DFT results

Within r2SCAN + SOC, rock-salt CaSe [Fm-3m] is found to have a split-off energy Δso of 0.40 eV, a spin splitting of the valence band of 0.00 meV, a linear-in-k valence-band spin-splitting parameter of 0.00 eV Å, a CB spin splitting of 0.00 meV and a linear spin-splitting coefficient of the conduction band of 0.00 eV Å. Within r2SCAN + SOC, monoclinic CdCu₂I₃Br [Cm] is found to have a split-off energy Δso of 0.29 eV, a spin splitting of the valence band of 4 meV, a linear-in-k valence-band spin-splitting parameter of 0.13 eV Å, a CB spin splitting of 0.00 meV and a linear spin-splitting coefficient of the conduction band of 0.14 eV Å. Within r2SCAN + SOC, colusite-type TiCu₁₃Sb₃S₁₆ is found to have a split-off energy Δso of 0.058 eV, a spin splitting of the valence band of 0.00 meV and a CB spin splitting of 0.00 meV.